DFT results

Formula & Symmetry & Theory & Remark & E_form [eV atom⁻¹] \\
\hline
HgZn₂Mg₃Sr₃Ba₃N₃ & #47 & LDA & doubtful: it includes the strain energy of another functional's geometry & -0.49 \\
Al₇Ag₄ & #12 & PET-OMAD-S (machine-learned potential) & - & -0.05 \\
CuAu₂Y₃Mg₃ & #189 & r2SCAN+SOC & doubtful: it includes the strain energy of another functional's geometry & -0.61 \\
Al₈PNAs₂Bi₂Sb₂ & #6 & PET-OMAD-S (machine-learned potential) & - & -0.14 \\